r2SCAN run on BaLu2CdO5 (space group Cmcm) finished: volume = 15 Å³/atom
r2SCAN run on monoclinic RaN₆ (space group No. 11) finished: energy of formation = -0.2 eV/atom
r2SCAN+U run on Cr2F5 (space group C2/m) finished: density = 3.17 g/cm³, energy above competing phases = 53 meV/atom
r2SCAN+rVV10 run on tetragonal Al₂MgTe₄ (space group No. 111) finished: calculated band gap = 2.0 eV
r2SCAN+U run on orthorhombic Cs₂FeO₅P (space group No. 31) finished: volume = 21 Å³/atom
PBE run on orthorhombic ScLaCaO₄ (space group No. 36) finished: net moment = 0.0 μB/atom
r2SCAN+U run on monoclinic V₃O₁₀As (space group No. 7) finished: energy of formation = -2.1 eV/atom
r2SCAN run on monoclinic Tm₄N₂S₃ (space group No. 12) finished: volume = 20 Å³/atom
BEEF-vdW against the same structure run on CaAl2O4 (space group Fd-3m), compare: structure finished: energy in BEEF-vdW above the lower structure in its try's report = 114 meV per atom
r2SCAN+rVV10 run on GeO2 (space group P2/m) finished: shear modulus = 44 GPa, Young's modulus = 109 GPa; vs experiment: GeO2 (amorphous): Young's modulus = 43 GPa; GeO2 (amorphous, vitreous): shear modulus = 18.9 GPa (77 K)
LDA run on NiZr2NbTe6 (space group P6322) finished: energy of formation = -0.6 eV/atom
r2SCAN run on monoclinic TiZrLi₄O₆ (space group No. 5) finished: calculated band gap = 3.4 eV
r2SCAN run on rhombohedral ZnMg₄Pr (space group No. 160) finished: density = 3.59 g/cm³, states at Fermi level = 0.412 per eV per atom
r2SCAN+rVV10 run on monoclinic Sn₂RbF₅ (space group No. 11) finished: net moment = 0.0 μB/atom
r2SCAN+U run on monoclinic Pd₂CoF₉ (space group No. 5) finished: energy of formation = -1.7 eV/atom
PET-MAD, anharmonic (SCPH), static frequency at 300 K (on a structure that the potential relaxed and DFT didn't) run on trigonal Pd₂NaH₂ (space group No. 164), temperature: 300 finished: static frequency of the lowest optical mode at Γ at 300 K by SCPH in a learned potential = 53 cm⁻¹
PBE run on BaAu (space group Pnma) finished: net moment = 0.0 μB/atom
r2SCAN+D4 run on HgSi2F6 (space group P21/c) finished: lattice energy without the dispersion term = 59.9 kJ/mol
r2SCAN run on trigonal Al₂Ga₂Ti₅Hf₃ (space group No. 164) finished: largest atomic moment = 1.30 μB, magnetisation = 0.00 T, size of the spin polarisation at Fermi level = 0.0 %, lead of parallel spins over the best other order = -9 meV per magnetic atom
r2SCAN run on LiNiCrF6 (space group P42nm) finished: largest atomic moment = 2.39 μB, magnetisation = 0.12 T, lead of parallel spins over the best other order = -11 meV per magnetic atom
r2SCAN run on cubic Ir₃Co (space group No. 221) finished: net moment = 0.0 μB/atom
r2SCAN run on monoclinic Cr₂Ba₃O₈ (space group No. 5) finished: energy of formation = -2.7 eV/atom
r2SCAN+rVV10 run on tetragonal Hg₃Na₄O₄ (space group No. 123) finished: density = 7.02 g/cm³, energy above competing phases = 25 meV/atom, cohesive energy = 2.75 eV/atom
r2SCAN+rVV10 run on tetragonal HfBa₂S₄ (space group No. 139) finished: volume = 27 Å³/atom